PBE+rVV10L gives a neutral Si vacancy defect (site 2 of 2) in HfZrSi2O8 (I-4m2, tetragonal) (36-atom supercell) a net spin magnetic moment per cell of 3.999 μ_B and a largest atomic spin magnetic moment of 0.706 μ_B. HSEsol predicts that Ag4AlGa3O8 (R-3m) has a theoretical E_gap of 2.22 eV. PBE gives Ag2Ga2S3Se (P1) an atomic volume of 22.9 Å³/atom. LDA gives Ga4AlP5 (R3m, rhombohedral) a cell length a of 3.823 Å and a c of 46.80 Å. PBEsol gives a neutral Ni vacancy defect in Na2NiO2 (P-3m1, trigonal) (35-atom host supercell, chemical potentials taken from the elemental phases) (remark: doubtful) a defect formation enthalpy ΔH_f of 1.22 eV. PBEsol predicts that ScInF6(10-10) surface (R-3, rhombohedral) (8.1 Å thick layer) has an average nearest-neighbor distance of 1.950 Å and a separation of the closest pair of atoms of 1.807 Å. PBE gives Al3PAs2 (Cm, monoclinic) a cell length a of 6.921 Å, a lattice parameter b of 12.00 Å, a c of 3.998 Å, a ρ_calc of 3.206 g/cm^3, an average nearest-neighbor distance of 2.419 Å and a P–neighbour distance averaged over the 4 closest atoms of 2.398 Å. PBEsol gives N substituting for O (site 5 of 6) in La3YO6 (Cm) (16.7% N) a theoretical largest spacing between adjacent energy levels near the Fermi level of 3.100 eV and a theoretical HOMO-LUMO gap of 0.000 eV. PET-MAD-S 1.6 (machine-learned potential) gives the (010) surface of GeSi3C3Sn (Cm) (3.4 Å film) an E_surf of 1.63 J m⁻². rev-vdW-DF2 predicts that Sn2SbS2I3 (Cmc21, orthorhombic) has a directional harmonic mean hole mass ⟨1/m_h*⟩⁻¹ of 0.918 m₀. PBE predicts that AlInGa2Zn2O8 (C2/m, monoclinic) has an alloy formation enthalpy from the Imma parent compounds InGaZnO4 and AlGaZnO4 of 16.74 meV atom⁻¹. LDA predicts that a neutral Ga vacancy defect in Ga3PO7 (R3m, rhombohedral) (33-atom supercell) has a net spin magnetic moment per cell of 3 μ_B and a largest atomic spin magnetic moment of 0.492 μ_B. PBEsol predicts that MnTe2(001) surface (Pa-3, cubic) (12.6 Å thick layer) has an E_surf of 0.62 J m⁻². r2SCAN gives Fe substituting for Ti (site 2 of 2) in hexagonal BaTiO3 (1/6 substitution) an energy of substitution of 6.59 eV. PBE predicts that AuSn2(100) surface (Pbca, orthorhombic) (7.1 Å thick layer) has an average nearest-neighbor distance of 2.765 Å, a slab thickness between the outermost nuclei of 5.261 Å and a separation of the closest pair of atoms of 2.747 Å. LDA gives monoclinic LaTaO4(001) surface (P21/c, monoclinic) (11.4 Å thick layer) an E_vac − E_VBM of 5.91 eV. PBEsol gives Mg3ZnS4 (Cmmm, orthorhombic) a maximum phonon frequency at Γ (simulation cell) of 350.4 1/cm. HSE06@PBE gives HfZrO4(001) surface (P21, monoclinic) (15.9 Å thick layer) a theoretical E_gap of 4.23 eV. r2SCAN gives Hf2SiGeO8 (Cm, monoclinic) (remark: doubtful: it includes the strain energy of another functional's geometry) an alloy formation enthalpy from the Ima2 parent compounds HfSiO4 and HfGeO4 of 0.827 meV atom⁻¹. PBE+D3(BJ) predicts that a 2D sheet of WMo2S3Se3 (Cm, monoclinic) (2-layer-thick film) (remark: doubtful) has an E_vac − E_VBM of 4.88 eV. PBE gives the (010) surface of CuGaSSe (Cc) (11.7 Å film) an E_vac − E_VBM of 5.21 eV. PET-OMAD-S (machine-learned potential) gives Ga4Sb3As (P-43m) an atomic volume of 27.0 Å³/atom. PBE predicts that a (001) film of ScSe (about 8 Å thick) has an electronic DOS in a window of about ±0.2 eV centered on the Fermi energy of 0.537 states/eV per atom. PBE+D3(BJ) gives Zn substituting for Al (site 2 of 4) in Al4Te2SeS (P3m1, trigonal) (1/16 substitution) (remark: doubtful: the moment doesn't fit the electron count, so bands are partly filled on this k-mesh) a net spin magnetic moment per cell of 0.555 μ_B and a largest atomic spin magnetic moment of 0.026 μ_B.